- NbPt (P4/mmm): DFT-PBEsol lowest zone-center optical phonon frequency (negative if imaginary) 144.4 cm-1
- KLiSnS2 (C2/m), P = 4 GPa: DFT-HSE06 lowest zone-center optical phonon frequency (negative if imaginary) 27.45 cm-1
- MnAl2S2Se2 (P1): DFT-HSE06 lowest zone-center optical phonon frequency (negative if imaginary) 89.30 cm-1
- CdTe, uniaxial [110] strain of +1.6%: DFT-HSE06 lowest zone-center optical phonon frequency (negative if imaginary) 134.1 cm-1
- Sr3Sb2O8 (R-3m): PET-OMAD-S (machine-learned potential) lowest zone-center optical phonon frequency (negative if imaginary) -141.6 cm-1
- LiNbO2 (P6_3/mmc), under biaxial strain of -2% in the (10-10) plane: DFT-PBEsol lowest zone-center optical phonon frequency (negative if imaginary) 77.63 cm-1, mean clamped-ion dielectric constant 8.639, direction-averaged n(0) 2.939
- ZrAu2 (I4/mmm), lattice fixed to that of NbAu2: DFT-PBEsol lowest zone-center optical phonon frequency (negative if imaginary) 89.52 cm-1
- CaHOBr (P6_3mc): HSEsol+SOC lowest zone-center optical phonon frequency (negative if imaginary) 50.82 cm-1
- Co2FeAl (Fm-3m), -3% biaxial strain in the (001) plane, other dimensions held: EAM (force field) lowest zone-center optical phonon frequency (negative if imaginary) 220.0 cm-1
- Ge5C (P2_1), uniaxial [010] strain of +4.5%, laterally clamped: DFT-PBEsol lowest zone-center optical phonon frequency (negative if imaginary) 43.41 cm-1
- F (R-3m), P = 6 GPa: HSE06+D3 lowest zone-center optical phonon frequency (negative if imaginary) 23.26 cm-1
- CdBiO2I (I4mm): DFT-r2SCAN lowest zone-center optical phonon frequency (negative if imaginary) 15.96 cm-1